DFT results

| Compound | Theory | Remark | ETS − EIS, with the adsorbed reactant as initial state [eV] | Transition-state level on the energy profile, with the gas-phase reactant as zero [eV] |
|---|---|---|---|---|
| reaction Zr(CH3O)(MeCp)2(CH3)* → Zr(cyclo[C(CH3)CHCCHCH])(CH3O)(MeCp)(CH3)* + H* on Al-terminated D023-ZrAl3(110) | r²SCAN+rVV10//rev-vdW-DF2 | the same calculation in rev-vdW-DF2 missed its lab check | 0.94 | -0.48 |